Computed values

Q: What does MACE-MPA-0 (machine-learned potential) give for Ti substituting for In (next to 3 As and 1 Sb) in ordered InAs0.875Sb0.125 [P-4m2] (1 out of 16)?
A: The substitutional energy is 0.31 eV.

Q: What does HSE give for Fe substituting for Pt (site 2 of 2) in D022 VPt3 (1 out of 24) (remark: doubtful)?
A: The substitutional energy is 0.00 eV.

Task: estimate the r²SCAN result for Li substituting for Cu in Cu3Au-type PdCu3 (1 out of 24).
Answer: substitutional energy -0.44 eV

Task: estimate the AM05 result for Ga substituting for Zn (site 2 of 2) in CdHgZnS3 [Pmm2] (1 in 4) (remark: doubtful: it includes the strain energy of another functional's geometry).
Answer: substitutional energy 0.80 eV

Q: What does r²SCAN+SOC give for Lu substituting for Sc (site 2 of 3) in Sc3HfC2Sb2 [P3m1] (1 out of 12) (remark: doubtful: it includes the strain energy of another functional's geometry)?
A: The substitutional energy is 0.16 eV.

Q: What does OFR2 give for N substituting for O in La3AlO [Pm-3m] (1 in 8) (remark: doubtful: it includes the strain energy of another functional's geometry)?
A: The substitutional energy is 2.61 eV.

Q: What does PET-MAD-S 1.6 (machine-learned potential) give for Nb substituting for W in WSi4C5 [R3m] (1 out of 4)?
A: The substitutional energy is -0.89 eV.

Q: What does r²SCAN+D3(BJ) give for Sb substituting for Te (site 2 of 4) in Hf4ZrSe6Te4 [P3m1] (1 out of 12)?
A: The substitutional energy is 1.64 eV.

Q: What does SevenNet-0 (machine-learned potential) give for C substituting for Se (next to 1 Ti and 2 Zr) in ZrTiSe4 [P2/m] (1 in 16) (remark: doubtful: it includes the strain energy of another functional's geometry)?
A: The substitutional energy is 3.23 eV.

Task: estimate the r²SCAN+D3(BJ)+SOC result for Te substituting for As (site 2 of 4) in In6NPAs4 [Pm] (1 out of 8).
Answer: substitutional energy 0.22 eV

Task: estimate the r²SCAN result for Ga substituting for Zn (11-fold site) in Ir2AuZn4 [Cmmm] (1 in 16).
Answer: substitutional energy -0.43 eV

Task: estimate the GGA-PBEsol result for Al substituting for Ge (site 3 of 3) in Sr2Pt3AgGe4 [C222] (1 out of 12).
Answer: substitutional energy -0.10 eV